Simulation summary

DFT-r2SCAN predicts that Fe4Pd3Pt2 in #12 has a shortest interatomic distance d_min of 2.639 Å.

HISS predicts that the (0 1 0) facet of ClGdO3Se in #62 (10.5 Å thick) (remark: doubtful: it includes the strain energy of another functional's geometry) has a surface formation energy of 0.42 J/m2.

OFR2 predicts that the Ni_Fe defect in Al5FeSc in #123 (1 out of 4) has a ΔE_sub of -0.83 eV.

PET-OMat-S (machine-learned potential) gives a neutral Al interstitial in LuAuAl in P31m (27-atom cell, from the pure elements) a ΔE_f of 2.94 eV.

PET-OMat-S (machine-learned potential) predicts that CoSc4 in #87 has an elastic tensor component C11 of 68.10 GPa, an elastic tensor component C12 of 58.57 GPa, an elastic tensor component C13 of 42.47 GPa, an elastic tensor component C33 of 122.7 GPa and an elastic tensor component C44 of 31.36 GPa.

DFT-HSE06 predicts that BiPSr2Zn in #36 has a theoretical maximum bandgap in the neighbourhood of the Fermi energy of 0.327 eV and a theoretical HOMO-LUMO gap of 0.327 eV.

DFT-PBEsol predicts that TaPtIn in F-43m has a bulk modulus B of 176 GPa.

MVS gives TaAu5 in Amm2 a near-Fermi-level density of states (DOS, window half-width ≈ 0.4 eV) of 0.480 states/eV per atom.

DFT-r2SCAN gives Au substituting for Ru (site 5 of 11) in Ru11Rh3 in P3m1 (9.09% Au) a near-Fermi-level density of states (DOS, window half-width ≈ 0.4 eV) of 0.936 states/eV per atom.

DFT (LDA) predicts that the (1 0 0) facet of AgAl2Cu2 in #127 (10.7 Å thick) (remark: doubtful: it includes the strain energy of another functional's geometry) has a surface formation energy of 1.41 J/m2.

DFT-PBEsol gives the neutral v_Ga defect (site 2 of 2) in Ga2HgS2Se2 in #5 (supercell of 35 atoms) a total spin moment m_s of the cell of 1 Bohr magnetons and a maximum atom-resolved spin moment of 0.294 Bohr magnetons.

DFT-PBEsol gives the Al_B defect in BCa2Ir in #160 (1 out of 13) (remark: doubtful) a ΔE_sub of -0.45 eV.